| Crystal | Space group | Case | Method | Remark | Theoretical min. direct gap [eV] | observed |
|---|---|---|---|---|---|---|
| MgHgS2 | Pmn21, No. 31 | in the unit cell of MgHgSe2 | TPSS | - | 1.405 | - |
| Ba2LaNbO6 | I4/m | - | MN12-SX | - | 4.877 | - |
| CuAuAl2S4 | I-4, No. 82 | - | LDA (VWN) | - | 1.144 | - |
| MgSc2HfO6 | R-3, No. 148 | - | DD-PBE0+SOC | - | 7.381 | - |
| SrThF6 | Fm-3m, No. 225 | - | r2SCAN+D3(BJ) | - | 7.639 | - |
| RbGeP | R3m, No. 160 | - | HSE | - | 1.370 | - |
| LiHS | Ama2 | on the lattice of LiHSe | optPBE-vdW | - | 3.447 | - |
| cubic diamond (carbon) | - | -1.5% strain applied along the [110] axis | GGA-PBEsol | - | 5.277 | unstrained C (diamond, Fd-3m): smallest direct gap = 7.3 eV (Γ25'v to Γ15c) |
| trigonal AgC2N3 | P3121 | +4.5% shear strain between [0001] and [11-20] | r²SCAN | - | 3.627 | - |
| RuIn3 | P42/mnm, No. 136 | - | HISS | - | 1.186 | - |
| Pb3Zn2Se2Te3 | R3m | on the lattice of Hg3Zn2Se2Te3 | LDA+U | doubtful: the gap is so narrow that the bands may be crossed or inverted | 0.593 | - |
| OsSn | P213 | - | r²SCAN | - | 0.266 | - |